CaAu$_4$Si [Cmcm] was studied in r²SCAN, where its reflectance (450 nm) equals 52 %, its reflectance (550 nm) equals 66 %, its reflectance (633 nm) equals 69 % and its reflectance (650 nm) equals 70 %.

lanthanum orthotellurate [P2$_1$2$_1$2$_1$] was studied in r²SCAN, where its electron density of states mass equals 0.72 m_e, its effective density of conduction states at 300 K equals 1.5e+19 per cm³, its distance to the next conduction band equals 0.40 eV, its hole mass equals 9.1 m_e, its hole density of states mass equals 15 m_e and its effective density of valence states at 300 K equals 1.5e+21 per cm³.